Simulation summary

Task: estimate the r2SCAN+rVV10 result for Mg₂Ti(CN₂)N₂ (R-3m).
Answer: magnetization M 0.00 Bohr magnetons per atom

Q: What does r²SCAN give for Sr₄Ti₄O₁₁ (Amm2) (remark: the magnetic order is undecided)?
A: The magnetization M is 0.10 Bohr magnetons per atom.

Q: What does r²SCAN give for Ba₂SrIrO₆ (C2/m)?
A: The magnetization M is 0.00 Bohr magnetons per atom.

Task: estimate the r²SCAN result for GaAl₂BN₄ (P2₁).
Answer: magnetization M 0.00 Bohr magnetons per atom

Task: estimate the r²SCAN result for ScInN (P-3m1).
Answer: magnetization M 0.00 Bohr magnetons per atom

Q: What does r2SCAN+U give for CuMg₃O₄ (Cmmm)?
A: The magnetization M is 0.00 Bohr magnetons per atom.

Task: estimate the r2SCAN+rVV10 result for Zn₃AlAs₃ (P2/m).
Answer: magnetization M 0.00 Bohr magnetons per atom

Q: What does r²SCAN give for TlCoO₂ (Cmc2₁)?
A: The magnetization M is 0.00 Bohr magnetons per atom.

Q: What does r2SCAN+rVV10 give for NaBaB₁₁C (Imm2)?
A: The magnetization M is 0.00 Bohr magnetons per atom.

Task: estimate the HSE06+D3 result for Y2CoSnO6 (P21/c).
Answer: magnetization M 0.00 Bohr magnetons per atom

Task: estimate the r²SCAN result for NaAu₃Sn₄ (P6₃mc).
Answer: magnetization M 0.00 Bohr magnetons per atom

Task: estimate the r2SCAN+rVV10 result for Zn₂OS (R3m).
Answer: magnetization M 0.00 Bohr magnetons per atom

Task: estimate the r2SCAN+rVV10 result for HfSnWSe₆ (P2).
Answer: magnetization M 0.00 Bohr magnetons per atom

Task: estimate the r²SCAN result for MnZnAl₂ (I4/mmm).
Answer: magnetization M 0.00 Bohr magnetons per atom

Q: What does GGA-PBEsol give for CaTi₂V₂N₅ (C2/m)?
A: The magnetization M is 0.00 Bohr magnetons per atom.

Task: estimate the r²SCAN result for CuW₂O₆ (P4/mmm).
Answer: magnetization M 0.00 Bohr magnetons per atom